formula & symmetry & case & theory & remark & result \\
\hline
Au$_2$HgSnS$_2$Te$_2$ & Fmm2 & - & SCAN & doubtful: it includes the strain energy of another functional's geometry & E$_{form}$ -0.11 eV atom⁻¹ \\
alpha-ditantalum carbide & P-3m1 & - & HSEsol & - & density of states within about 0.2 eV of the Fermi energy 0.206 states/eV per atom; mean carrier speed at the Fermi energy 5.062 10⁵ m/s \\
Au4Si & I4/m & - & AM05 & - & density of states within about 0.2 eV of the Fermi energy 0.294 states/eV per atom \\
AlCrRh$_4$Ga$_2$ & P4/mmm & - & r²SCAN & - & bulk elastic modulus 208 GPa \\
HfV$_3$Mo$_2$Ge$_4$ & Amm2 & - & r²SCAN & - & ρ 8.902 g/cm^3; avg. NN distance r$_{NN}$ 2.524 Å; cell parameter a 3.443 Å; unit-cell parameter b 9.270 Å; c-axis length 9.512 Å; ⟨d$_{NN}$⟩ (V site, 6-fold coordination) 2.581 Å \\
Ba$_2$ZrSTe$_2$Se & Immm & - & PBEsol & - & E$_{form}$ -1.69 eV atom⁻¹ \\
NbAu$_2$ & Fd-3m & - & PET-OMat-S (machine-learned potential) & - & Voigt–Reuss–Hill shear modulus 36.83 GPa; Young's modulus (Voigt–Reuss–Hill average) 102.0 GPa; elastic modulus C$_{11}$ 222.0 GPa; elastic modulus C$_{12}$ 109.6 GPa; elastic modulus C$_{44}$ 27.58 GPa; Hill-averaged Poisson ratio 0.384 \\
wolframite-type gallium orthotantalate & - & biaxial ε$_∥$ = +2%, (010) plane & vdW-DF3-opt2 & - & computed minimum direct band gap 3.592 eV \\